Task: estimate the HSE06 hybrid DFT result for hexagonal AuHf6As2 in P-62m, #189 (remark: doubtful: it includes the strain energy of another functional's geometry).
Answer: formation enthalpy -0.67 eV atom⁻¹

Task: estimate the HSE06+D3(BJ) result for tetragonal BiTi in P4/nmm, #129 (remark: doubtful: it includes the strain energy of another functional's geometry).
Answer: formation enthalpy -0.20 eV atom⁻¹

Q: What does DFT (PBEsol) give for tetragonal Hg2AgBSe4 in I-4, #82?
A: The formation enthalpy is -0.12 eV atom⁻¹.

Q: What does BLYP give for tetragonal GaAu2LaSi in P4/nmm, #129 (remark: doubtful: it includes the strain energy of another functional's geometry)?
A: The formation enthalpy is -0.54 eV atom⁻¹.